First-principles data

| Compound | Symmetry | System | Functional | Result |
|---|---|---|---|---|
| ordered PdGe₀.₅Si₀.₅ | P2₁ | biaxial ε∥ = -2.4%, (001) plane | PBEsol | density of electronic states g(E) within roughly 0.2 eV on either side of the Fermi level 0.297 states/eV per atom; strain energy 5.483 meV atom⁻¹; mean in-plane stress σ∥ (positive = tensile) -2.559 GPa |
| In6NI3 | Fm-3m | - | PBEsol | E_f 0.15 eV per atom |